Formula; Symmetry; System; Functional; Result
Ga2NbMg; P4/mmm; Al atom occupying a Mg lattice site, 1 of 8 replaced; HSE06; energy of substitution -0.10 eV
ordered Ta0.5Nb0.5Sn2; I422; -; SOGGA; volume 21.6 Å3/atom